At the PET-MAD-S 1.6 (machine-learned potential) level, Ga4NPAs2 [P-4m2] shows an elastic constant C44 of 66.98 GPa, a ν (Hill average) of 0.246, an empirically predicted hardness HV of 8.055 GPa, a longitudinal wave velocity of the polycrystalline aggregate of 5.510 km/s, an isotropic aggregate VS of 3.199 km/s and a Debye temperature from elastic constants of 397.0 K. At the AM05 level, AgAu3Al4O8 [No. 166] shows a cell volume per atom of 11.0 Å3/atom. According to mBEEF, Ta2Co3Cu [No. 166] has a D(E) averaged from about 0.2 eV below to about 0.2 eV above EF of 0.837 states/eV per atom. According to r2SCAN meta-GGA, Ru2NiCuAl2 [No. 99] (+1% uniaxial strain along [100], other dimensions held) has a D(E) averaged from about 0.4 eV below to about 0.4 eV above EF of 0.826 states/eV per atom, an energy relative to the unstrained structure of 0.980 meV/atom and an axial stress under uniaxial loading (tensile positive) of 2.682 GPa.